Computed values

Formula & Symmetry & System & Method & Remark & Result & experiment \\
\hline
hexagonal SnC & P6$_3$mc & gallium on the tin site (site 2 of 2), 1 of 16 replaced & PBE+D3(BJ) & doubtful: it includes the strain energy of another functional's geometry & substitution energy 0.4 eV & - \\
HfPt2S6 & P-31m & - & SevenNet-0+D3(BJ) (machine-learned potential) & doubtful: it relaxed to a cell whose proportions differ from the given one's by over 8% & heat of formation -0.8 eV/atom & - \\
hexagonal TaSiC$_2$ & P6$_3$mc & aluminum on the silicon site, 1 of 8 replaced & PET-OMat-S (machine-learned potential) & - & substitution energy -0.2 eV & - \\
AlAs & - & - & GGA-PBEsol & - & relative permittivity ε$_r$ (electronic contribution, averaged over directions) 9.592; direction-averaged n(0) 3.097; extraordinary minus ordinary refractive index 0.000 & electronic permittivity = 8.16 (300 K), refractive index = 3.18 (near band-gap wavelength) \\
monoclinic Hf$_6$CN$_5$ & C2/m & - & GGA-PBEsol & - & density of states N(E) averaged over approximately E$_F$ ± 0.4 eV 0.264 states/eV per atom & - \\
monoclinic ordered Hf$_{0.25}$Ti$_{0.75}$O$_2$ & C2/m & - & GGA-PBEsol & - & lattice parameter a 9.270 Å; b-axis length 6.028 Å; lattice parameter c 4.654 Å & - \\
(11$\bar{2}$0)-oriented rhombohedral SnGeSeTe surface & R3m & 4.2 Å thin film & rev-vdW-DF2 & - & electron affinity (EA) 3.9 eV & - \\
PbCdSSe & R3m & (11-20) surface, 8.5 Å film & GGA-PBE & - & IP 5.3 eV & - \\